First-principles data

* monoclinic CuZr2O5 (#14): r²SCAN formation enthalpy -2.96 eV atom⁻¹
* trigonal Rb3Ba7Ni5Ir5O30 (#156): r²SCAN (remark: the magnetic order is undecided) highest magnetic moment on any atom 1.77 μ_B, net magnetization 0.35 T, absolute spin polarisation at the Fermi level 100 %
* trigonal Gd3O4 (#164): r²SCAN V/N 15.1 A^3/atom
* (10-13)-oriented hexagonal ZrMoN2 surface (#194): r²SCAN surface energy σ 1.27 J m⁻²
* tetragonal Ca3Y2Sb4 (#92): r²SCAN formation enthalpy -1.28 eV atom⁻¹
* Se4Br2 (C2): r²SCAN+rVV10 formation enthalpy -0.05 eV atom⁻¹
* triclinic Na3Li3Cu4CoF21 (#1): r²SCAN+U highest magnetic moment on any atom 3.12 μ_B, net magnetization 0.00 T, magnetic energy difference ΔE = E_other − EFM (lowest-energy other order) -80 meV per magnetic atom
* (111)-oriented orthorhombic Mn2Cu surface (#70): r²SCAN surface energy σ 1.89 J m⁻²
* Ti5V2FeC8 (I4/mmm): r²SCAN V/N 9.6 A^3/atom
* K3SbTe3Se (R3m), (41-50) surface: r²SCAN+rVV10 surface energy σ 0.35 J m⁻²
* NiInO3 (Ibca): r²SCAN+U theoretical Eg (direct) 0.61 eV
* rhombohedral SrSn2 (#166): r²SCAN+rVV10 shear elastic modulus 25 GPa, Young's modulus E 62 GPa